DFT results

Fe3Ir [Pmmn, orthorhombic], (100) face, slab thickness = 6.0 Å; PET-OMat-S (machine-learned potential); E_surf: 2.26 J/m²
cubic TiAl3, Na atom occupying a Ti lattice site (Na_Ti), 1 in every 8 substituted; PBEsol+DMFT; largest persistent d-electron local moment in the paramagnet: 0.196 Bohr magnetons; largest equal-time local magnetic moment of any d shell: 1.673 Bohr magnetons
W2V2S7Se [P3m1, trigonal], neutral vacancy on the vanadium sublattice (v_V) (next to 6 S), supercell size: 36 atoms; r2SCAN+D3(BJ) (remark: doubtful); degree of spin polarisation around E_F: -5.36 %; net μ_spin per cell: 3.556 Bohr magnetons
Y10In3Te3 [P-62m, hexagonal], neutral In-on-Te antisite defect (In_Te), supercell size: 32 atoms; HSE12s; electronic density of states near the Fermi level (within about 0.4 eV): 0.597 states/eV per atom
Ac2SH4 [R-3m, rhombohedral], neutral vacancy on the H sublattice (V_H) (11-fold site), supercell size: 49 atoms; DFT-PBEsol; net μ_spin per cell: 1 Bohr magnetons; max. atomic spin moment m_s: 0.033 Bohr magnetons
Ag3SiTe4 [I-42m]; DFT-PBEsol; electronic density of states near the Fermi level (within about 0.4 eV): 0.468 states/eV per atom
BaIrNiAs2 [I-4m2]; DFT-PBEsol; volume per atom: 20.1 Å3/atom
Ra2LaOsO6 [Fm-3m, cubic], (110) face, slab thickness = 12.2 Å; HSEsol (remark: not the ground state); max. atomic spin moment m_s: 1.650 Bohr magnetons
MgZn2SSe2 [I-4m2, tetragonal], (100) face, slab thickness = 7.9 Å; DFT (LDA); ionisation energy: 6.16 eV
ZrTi5N6 [P4/mmm, tetragonal], neutral vacancy on the N sublattice (V_N) (site 2 of 4), supercell size: 48 atoms, reference: pure elements; DFT-PBEsol; formation enthalpy: 2.99 eV
SrCaMgP2 [Cmc2_1, orthorhombic], (110) face, slab thickness = 8.2 Å; DFT-PBEsol; computed band gap E_g: 0.93 eV
SrIn2I4 [C2/m, monoclinic], (100) face, slab thickness = 12.2 Å; PBEsol+D3(BJ) (remark: doubtful: it includes the strain energy of another functional's geometry); E_surf: 0.14 J/m²
Nb2IrCo3 [P63/mmc], (10-10) surface, 12.3 Å film; DFT (LDA); electronic density of states near the Fermi level (within about 0.2 eV): 1.302 states/eV per atom
SrSn2Te3 [C2/m, monoclinic]; DFT-r2SCAN; smallest interatomic separation: 3.199 Å
Hf3FeCo8 [R3m]; DFT-r2SCAN; electronic density of states near the Fermi level (within about 0.4 eV): 0.845 states/eV per atom; degree of spin polarisation around E_F: -47.04 %; max. atomic spin moment m_s: 3.120 Bohr magnetons
γ-InSe [R3m], Au substituting for In (site 2 of 2), 1 in 14; PET-OMat-S (machine-learned potential) (remark: doubtful: it includes the strain energy of another functional's geometry); substitutional energy: 1.78 eV
GdAlO3 perovskite, Cd atom occupying an Al lattice site (Cd_Al), 1 in every 8 substituted; DFT-PBEsol; max. atomic spin moment m_s: 6.866 Bohr magnetons
ZrTiGe [P-62m], (10-10) surface, 18.3 Å film; DFT-r2SCAN; electron work function: 3.59 eV
CePdP [P6_3/mmc, hexagonal]; PET-OMat-S (machine-learned potential); E_form: -1.21 eV/atom
RhCu [I4_1/amd, tetragonal], neutral Cu-on-Rh antisite defect (Cu_Rh), supercell size: 32 atoms; DFT-r2SCAN; electronic density of states near the Fermi level (within about 0.4 eV): 1.089 states/eV per atom
Ba2Sn2S3O3 [Fmmm, orthorhombic]; SCAN (remark: doubtful); electronic density of states near the Fermi level (within about 0.4 eV): 0.254 states/eV per atom
Ca2MgNi4Sb3 [P-4m2, tetragonal], neutral Mg self-interstitial (Mg_i), supercell size: 30 atoms; r2SCAN+rVV10; electronic density of states near the Fermi level (within about 0.4 eV): 0.443 states/eV per atom
CN [Pnnm, orthorhombic]; GW (G₀W₀@PBEsol); computed maximum gap around the Fermi energy: 5.552 eV; computed ε(lowest unoccupied) − ε(highest occupied): 5.552 eV
In3B3P5As [P3m1], Ga substituting for B (next to 3 As and 1 P), 1 in 9; r2SCAN+SOC; electronic density of states near the Fermi level (within about 0.4 eV): 0.069 states/eV per atom
ThTlTe2Br [P21/m], (010) surface, 8.9 Å film; N12-SX; computed direct band gap: 2.428 eV
TlSbTeO6 [P312]; SevenNet-0 (machine-learned potential); Hill-averaged shear modulus G_H: 23.05 GPa; polycrystalline Young's modulus (Hill): 59.80 GPa; C11: 141.9 GPa; C12: 70.05 GPa; C13: 19.39 GPa; C33: 42.72 GPa
Hf2TiCrN4 [I-4m2]; r2SCAN+rVV10; electronic density of states near the Fermi level (within about 0.4 eV): 0.378 states/eV per atom; degree of spin polarisation around E_F: 24.13 %; max. atomic spin moment m_s: 2.799 Bohr magnetons
BaSrSn2Se4 [P2/m, monoclinic], Bi atom occupying a Sn lattice site (Bi_Sn) (site 1 of 2), 1 in every 8 substituted; DFT-r2SCAN (remark: doubtful: it includes the strain energy of another functional's geometry); substitutional energy: 1.05 eV
RuPtZnAl [F-43m, cubic], neutral vacancy on the Al sublattice (V_Al), supercell size: 32 atoms, reference: pure elements; DFT-r2SCAN (remark: doubtful); formation enthalpy: 4.19 eV
Al2PSb [Cm, monoclinic], As atom occupying a Sb lattice site (As_Sb) (site 1 of 3), 16.7% As doping; GW (G₀W₀@r2SCAN); computed maximum gap around the Fermi energy: 1.569 eV; computed ε(lowest unoccupied) − ε(highest occupied): 1.569 eV
TiVO4 [I-4m2, tetragonal]; AM05 (remark: doubtful: it includes the strain energy of another functional's geometry); mixing energy relative to TiO2 and VO2 in the I41/amd structure: 21.97 meV atom⁻¹
GaAlAs2 [Pm, monoclinic], neutral As self-interstitial (As_i), supercell size: 48 atoms; DFT-r2SCAN; largest displacement of a host atom: 1.264 Å